Crystal & System & Functional & Remark & Result \\
\hline
(2×2)-O_hcp/Ru(0001) at θ_O = 0.25 & F atom (bonded to 2 Ru of the surface) of reacted SF6 (split into F3S (with no bond to the surface) and 3 × F (on Ru)), adsorbed at an areal density of 0.99/nm² & r²SCAN on r²SCAN+rVV10 geometries & other products may be lower & Bader charge of F (ground state) -0.65 e; Bader charge of F (with the core hole, counting its charge) -0.04 e; adsorbate's gain of Bader electrons with the core hole (which overstates the charge transfer) 0.44 \\
dried amorphous SiO2, with strained, exposed Si and 1.4 free OH per nm² & F atom (in BF2; bonded to B; one of 2 alike) of reacted BF3 (split into BF2 (on O) and F (on Si)), coverage 0.69 per nm² & r²SCAN on r²SCAN+rVV10 geometries & one small patch, and a learned potential made the glass; the surface is metastable, as it has a lower form; other products may be lower & Bader charge of F (ground state) -0.83 e; Bader charge of F (with the core hole, counting its charge) 0.00 e; adsorbate's gain of Bader electrons with the core hole (which overstates the charge transfer) 0.14; range of the initial-state F 1s shifts over the like atoms (highest less lowest) 0.23 eV \\